First-principles data

According to DFT-PBEsol, C substituting for N in NaNO2 in Imm2 (1 in 8) has a substitution energy E_sub of -0.76 eV.

At the DFT-PBEsol level, Bi incorporated on the W sublattice (BiW) (next to 2 Mo and 6 W) in TaW5Mo2 in Pm (substituted fraction x = 1/20) shows a substitution energy E_sub of 3.20 eV.

At the WC level, Bi substituting for As (7-fold site) in ZrAs2 in Pnma (1 in 16) (remark: doubtful: it includes the strain energy of another functional's geometry) shows a substitution energy E_sub of 1.30 eV.

At the PET-MAD-S 1.6 (machine-learned potential) level, Bi incorporated on the As sublattice (BiAs) (next to 1 Al and 3 Ga) in Ga2AlAs3 in Imm2 (doped at 1 in 15, biaxially strained by +0.75% in the (001) plane) shows a substitution energy E_sub of 1.27 eV.